Computed values

compound  space group  method  result
Au2AgPdIn2 intermetallic  C2  DFT-LDA  calculated band-gap energy 0.00 eV
Mo2Ti2SSe7  P3m1  rVV10  ΔEf -0.80 eV/atom
TaRu5 intermetallic  Amm2  TM  D(E) averaged from about 0.4 eV below to about 0.4 eV above EF 0.985 states/eV per atom
Rh3P2 (rhodium phosphide)  P-4m2  GGA-PBEsol  c-axis resistivity–mean free path product 13.55 10⁻¹⁶ Ω m²